First-principles data

Compound & Symmetry & System & Functional & Result \\
\hline
Co6PtPd & P4/mmm & - & PBEsol+DMFT & largest lasting moment of a d shell in the paramagnet 1.187 μB; largest instantaneous moment of a d shell 1.748 μB; mass enhancement of the quasiparticles 2.773 \\
PdGaBr6 & P-1 & - & PBEsol+DMFT & largest lasting moment of a d shell in the paramagnet 0.385 μB; largest instantaneous moment of a d shell 1.003 μB \\
YCrFeCoC & Pmmm & - & PBEsol+DMFT & largest lasting moment of a d shell in the paramagnet 1.558 μB; largest instantaneous moment of a d shell 2.385 μB \\
V3Mn2ReCo3Pt3 & P-1 & -1.5% biaxial strain parallel to (100) & PBEsol+DMFT & largest lasting moment of a d shell in the paramagnet 1.688 μB; largest instantaneous moment of a d shell 2.547 μB; mass enhancement of the quasiparticles 2.582 \\
MnIr2Ge & Fm-3m & - & PBEsol+DMFT & largest lasting moment of a d shell in the paramagnet 3.810 μB; largest instantaneous moment of a d shell 3.927 μB \\
CrPd2 & P21/m & -1.2% biaxial strain parallel to (001) & PBEsol+DMFT & largest lasting moment of a d shell in the paramagnet 4.022 μB; largest instantaneous moment of a d shell 4.162 μB \\
MnFe4Al3 & P4/mmm & +2% uniaxial strain parallel to [001] & PBEsol+DMFT & largest lasting moment of a d shell in the paramagnet 1.711 μB; largest instantaneous moment of a d shell 2.506 μB; mass enhancement of the quasiparticles 2.473 \\
Rb2PdPtO4 & C2 & Amm2 order & PBEsol+DMFT & largest lasting moment of a d shell in the paramagnet 0.068 μB; largest instantaneous moment of a d shell 0.907 μB; mass enhancement of the quasiparticles 1.008 \\
TiCoPtAl & F-43m & -1.2% uniaxial strain parallel to [001] & PBEsol+DMFT & largest lasting moment of a d shell in the paramagnet 1.130 μB; largest instantaneous moment of a d shell 1.614 μB \\
LiZrCoPb & P4/nmm & - & PBEsol+DMFT & largest lasting moment of a d shell in the paramagnet 0.448 μB; largest instantaneous moment of a d shell 1.449 μB; mass enhancement of the quasiparticles 1.574 \\
PtCo2 & Fd-3m & - & PBEsol+DMFT & largest lasting moment of a d shell in the paramagnet 1.102 μB; largest instantaneous moment of a d shell 1.700 μB; mass enhancement of the quasiparticles 2.651 \\
V2FePd5 & P-4m2 & in the V2FeCu5 lattice & PBEsol+DMFT & largest lasting moment of a d shell in the paramagnet 0.563 μB; largest instantaneous moment of a d shell 1.934 μB; mass enhancement of the quasiparticles 1.379 \\